1. ordered W0.5Mo0.5Te2 (P-6m2), neutral Mo antisite on the W site, -1.5% biaxial strain in the (0001) plane, 24-atom supercell: HSE06@PBE computed largest gap near EF 1.013 eV, computed energy of the lowest unoccupied state relative to the highest occupied state 1.013 eV
2. alpha-rhombohedral elemental boron, neutral B interstitial, periodic cell with 48 atoms: r²SCAN largest displacement magnitude among host-lattice atoms 2.169 Å
3. NbSi2C3 (R3), P at the C position (site 2 of 4), site fraction 1/12: PBE density of states N(E) averaged over approximately EF ± 0.4 eV 0.316 states/eV per atom
4. K4PtNi (R-3m): PET-OMat-S (machine-learned potential) formation energy 0.3 eV per atom
5. rock-salt rubidium fluoride (Fm-3m): r²SCAN formation energy -2.9 eV per atom; vs measured: formation enthalpy -131.8 kcal/mol, or -2.858 eV/atom (298 K)
6. 3R-tungsten(IV) sulfide (R3m), ultrathin sheet, number of layers: 2: PET-OMat-S+D3(BJ) (machine-learned potential) cleaving energy 0.6 J m-2
7. NbSSe (P-3m1), sheet, 2 layers: PBE+D3(BJ) density of states N(E) averaged over approximately EF ± 0.2 eV 0.870 states/eV per atom
8. PbSbS2Br (C2/m), (100) surface, 6.8 Å film: PBE E_vac − E_VBM 5.1 eV
9. ZnSnAs2 (P3m1), neutral Zn vacancy, 36-atom cell: PBE (remark: doubtful) net μ_spin per cell 0.249 μ_B, maximum spin magnetic moment on a single atom 0.027 μ_B
10. MoAl12(001) (Im-3), 7.5 Å thick: r²SCAN WF 4.1 eV
11. ordered Sn0.5Si0.5O2 (P2_1), neutral O vacancy (site 2 of 4), vs. pure elements, 24 atoms/cell: LAK (remark: doubtful: it includes the strain energy of another functional's geometry) defect formation energy 3.9 eV
12. zinc-blende HgSe (F-43m): PBE B0 43 GPa; vs measured: bulk modulus 53.8 GPa
13. ordered Mg0.5Cd0.5S0.5Te0.25Se0.25 (Pm): r²SCAN (remark: doubtful: it includes the strain energy of another functional's geometry) formation energy -1.1 eV per atom
14. ordered MoS0.5Se1.5 (Cm), ultrathin sheet, 1-layer slab: PBE+D3(BJ) computed band gap Eg 1.6 eV
15. trilithium arsenide(110) (Fm-3m), 10.8 Å thick: PBE electron affinity (EA) 3.0 eV
16. Ag3Cu5O4 (Cm): PBEsol c lattice constant 9.172 Å, conventional-cell β 100.6 °